Calculated properties

At the optB88-vdW level, BaVS3 in P6_3/mmc (sheared by +4.5% between the [0001] and [1-100] axes) shows a density of states within about 0.2 eV of the Fermi energy of 0.706 states/eV per atom, a spin polarisation near the Fermi level of 81.44 % and a maximum site-projected spin moment of 0.757 μ_B.

At the PBE level, δ-TaNi3 shows a density of states within about 0.2 eV of the Fermi energy of 0.631 states/eV per atom.

According to LAK, Se in C2/m (remark: doubtful: the k-mesh, or the interpolation on it, may be too coarse) has a density of states within about 0.2 eV of the Fermi energy of 0.108 states/eV per atom.

According to r2SCAN, GeSiC in P3m1 has a density of states within about 0.2 eV of the Fermi energy of 0.154 states/eV per atom.

According to PBE, InGaNAs in Pm (-0.5% uniaxial strain along [010]) has a density of states within about 0.2 eV of the Fermi energy of 0.109 states/eV per atom.

At the PBE level, Cs5Ag3 in P3m1 shows a density of states within about 0.2 eV of the Fermi energy of 0.692 states/eV per atom.

According to LDA, VNbO4 in I-4m2 (+0.5% (100) biaxial strain) has a density of states within about 0.2 eV of the Fermi energy of 0.621 states/eV per atom, a spin polarisation near the Fermi level of 89.24 % and a maximum site-projected spin moment of 1.533 μ_B.

At the RPBE level, AuCuSn2 in Pnnm (+2% uniaxial strain along [010]) shows a density of states within about 0.2 eV of the Fermi energy of 0.325 states/eV per atom.